{"compound": "crystalline Pd3Ti on amorphous Al2O3", "method": "r²SCAN", "remark": "a learned potential made the glass", "work function of the metal surface exposed by separating the interface [eV]": 4.323, "unrelaxed interfacial separation energy per unit area [J/m2]": 2.325}
{"compound": "largely disordered IrZr on an amorphous ZrO2 substrate, with 2 interfacial O atoms per nm²", "method": "r²SCAN", "remark": "a learned potential made the glass", "work function of the metal surface exposed by separating the interface [eV]": 3.856, "unrelaxed interfacial separation energy per unit area [J/m2]": 4.740}
{"compound": "Nb3Pt on amorphous ZrO2", "method": "r²SCAN", "remark": "a learned potential made the glass", "work function of the metal surface exposed by separating the interface [eV]": 3.988, "unrelaxed interfacial separation energy per unit area [J/m2]": 3.264}
{"compound": "crystalline AlRu on an amorphous HfO2 substrate, with 4.5 interfacial O atoms per nm²", "method": "r²SCAN", "remark": "a learned potential made the glass", "work function of the metal surface exposed by separating the interface [eV]": 4.955, "unrelaxed interfacial separation energy per unit area [J/m2]": 2.903}
{"compound": "ZrSi3 on an amorphous ZrO2 substrate", "method": "r²SCAN", "remark": "a learned potential made the glass", "work function of the metal surface exposed by separating the interface [eV]": 4.162, "unrelaxed interfacial separation energy per unit area [J/m2]": 1.858}
{"compound": "crystalline HfMg on an amorphous ZrO2 substrate", "method": "r²SCAN", "remark": "a learned potential made the glass", "work function of the metal surface exposed by separating the interface [eV]": 3.718, "unrelaxed interfacial separation energy per unit area [J/m2]": 3.734}
{"compound": "largely disordered PbW on amorphous ZrO2 with 2 O/nm² between them", "method": "r²SCAN", "remark": "a learned potential made the glass", "work function of the metal surface exposed by separating the interface [eV]": 4.311, "unrelaxed interfacial separation energy per unit area [J/m2]": 1.324}
{"compound": "Mo3Pt on an amorphous ZrO2 substrate", "method": "r²SCAN", "remark": "a learned potential made the glass", "work function of the metal surface exposed by separating the interface [eV]": 4.167, "unrelaxed interfacial separation energy per unit area [J/m2]": 2.714}
{"compound": "crystalline MoTaN2 on an amorphous HfSiO4 substrate, with 7 interfacial O atoms per nm²", "method": "r²SCAN", "remark": "a learned potential made the glass", "work function of the metal surface exposed by separating the interface [eV]": 6.033}
{"compound": "largely disordered HfPt on an amorphous ZrO2 substrate, with 7 interfacial O atoms per nm²", "method": "r²SCAN", "remark": "a learned potential made the glass", "work function of the metal surface exposed by separating the interface [eV]": 4.513}
{"compound": "crystalline Hf3MoN4 on an amorphous HfSiO4 substrate, with 2 interfacial O atoms per nm²", "method": "r²SCAN", "remark": "a learned potential made the glass", "work function of the metal surface exposed by separating the interface [eV]": 4.519, "unrelaxed interfacial separation energy per unit area [J/m2]": 3.114}
{"compound": "NiPd on an amorphous Al2O3 substrate", "method": "r²SCAN", "remark": "a learned potential made the glass", "work function of the metal surface exposed by separating the interface [eV]": 4.626, "unrelaxed interfacial separation energy per unit area [J/m2]": 1.267}
{"compound": "Pt3Be on an amorphous ZrO2 substrate", "method": "r²SCAN", "remark": "a learned potential made the glass", "work function of the metal surface exposed by separating the interface [eV]": 4.994, "unrelaxed interfacial separation energy per unit area [J/m2]": 2.049}
{"compound": "Au3Ga on an amorphous ZrO2 substrate", "method": "r²SCAN", "remark": "a learned potential made the glass", "work function of the metal surface exposed by separating the interface [eV]": 4.611, "unrelaxed interfacial separation energy per unit area [J/m2]": 1.005}
{"compound": "Ti3Hf on an amorphous HfO2 substrate", "method": "r²SCAN", "remark": "a learned potential made the glass", "work function of the metal surface exposed by separating the interface [eV]": 3.539, "unrelaxed interfacial separation energy per unit area [J/m2]": 4.091}
{"compound": "crystalline NbTiC2 on an amorphous HfO2 substrate, with 7 interfacial O atoms per nm²", "method": "r²SCAN", "remark": "a learned potential made the glass", "work function of the metal surface exposed by separating the interface [eV]": 5.301}
{"compound": "Zr3Os on an amorphous HfSiO4 substrate", "method": "r²SCAN", "remark": "a learned potential made the glass", "work function of the metal surface exposed by separating the interface [eV]": 3.226, "unrelaxed interfacial separation energy per unit area [J/m2]": 2.481}
{"compound": "CdTl on an amorphous ZrO2 substrate", "method": "r²SCAN", "remark": "a learned potential made the glass", "work function of the metal surface exposed by separating the interface [eV]": 3.609, "unrelaxed interfacial separation energy per unit area [J/m2]": 0.314}
{"compound": "Y3Sb on an amorphous HfO2 substrate", "method": "r²SCAN", "remark": "a learned potential made the glass", "work function of the metal surface exposed by separating the interface [eV]": 2.978}
{"compound": "Ni3Ru on amorphous HfSiO4", "method": "r²SCAN", "remark": "a learned potential made the glass", "work function of the metal surface exposed by separating the interface [eV]": 4.443, "unrelaxed interfacial separation energy per unit area [J/m2]": 1.141}
{"compound": "HfMn on an amorphous HfO2 substrate", "method": "r²SCAN", "remark": "a learned potential made the glass", "work function of the metal surface exposed by separating the interface [eV]": 3.481, "unrelaxed interfacial separation energy per unit area [J/m2]": 3.630}
{"compound": "Pb3W on an amorphous Al2O3 substrate", "method": "r²SCAN", "remark": "a learned potential made the glass", "work function of the metal surface exposed by separating the interface [eV]": 3.934, "unrelaxed interfacial separation energy per unit area [J/m2]": 0.272}
{"compound": "crystalline Ta3Al on amorphous Al2O3 with 4.5 O/nm² between them", "method": "r²SCAN", "remark": "a learned potential made the glass", "work function of the metal surface exposed by separating the interface [eV]": 4.853, "unrelaxed interfacial separation energy per unit area [J/m2]": 2.752}
{"compound": "largely disordered LuTc on amorphous HfO2 with 2 O/nm² between them", "method": "r²SCAN", "remark": "a learned potential made the glass", "work function of the metal surface exposed by separating the interface [eV]": 3.475, "unrelaxed interfacial separation energy per unit area [J/m2]": 4.750}
{"compound": "crystalline W3NbC4 on an amorphous HfO2 substrate, with 2 interfacial O atoms per nm²", "method": "r²SCAN", "remark": "a learned potential made the glass", "work function of the metal surface exposed by separating the interface [eV]": 5.576, "unrelaxed interfacial separation energy per unit area [J/m2]": 3.297}
{"compound": "crystalline Zr3Pb on an amorphous Al2O3 substrate, with 2 interfacial O atoms per nm²", "method": "r²SCAN", "remark": "a learned potential made the glass", "work function of the metal surface exposed by separating the interface [eV]": 3.842, "unrelaxed interfacial separation energy per unit area [J/m2]": 2.340}
{"compound": "crystalline W3VN4 on an amorphous HfO2 substrate, with 2 interfacial O atoms per nm²", "method": "r²SCAN", "remark": "a learned potential made the glass", "work function of the metal surface exposed by separating the interface [eV]": 4.838, "unrelaxed interfacial separation energy per unit area [J/m2]": 3.254}
{"compound": "BeSr on amorphous ZrO2", "method": "r²SCAN", "remark": "a learned potential made the glass", "work function of the metal surface exposed by separating the interface [eV]": 2.821, "unrelaxed interfacial separation energy per unit area [J/m2]": 3.130}
{"compound": "LuRu on amorphous Al2O3", "method": "r²SCAN", "remark": "a learned potential made the glass", "work function of the metal surface exposed by separating the interface [eV]": 2.905, "unrelaxed interfacial separation energy per unit area [J/m2]": 3.020}
{"compound": "crystalline HfTiN2 on an amorphous ZrO2 substrate, with 4.5 interfacial O atoms per nm²", "method": "r²SCAN", "remark": "a learned potential made the glass", "work function of the metal surface exposed by separating the interface [eV]": 6.089}
{"compound": "crystalline Mo3WN4 on an amorphous ZrO2 substrate, with 2 interfacial O atoms per nm²", "method": "r²SCAN", "remark": "a learned potential made the glass", "work function of the metal surface exposed by separating the interface [eV]": 5.002, "unrelaxed interfacial separation energy per unit area [J/m2]": 3.509}
{"compound": "Ca3Co on an amorphous HfO2 substrate", "method": "r²SCAN", "remark": "a learned potential made the glass", "work function of the metal surface exposed by separating the interface [eV]": 2.810}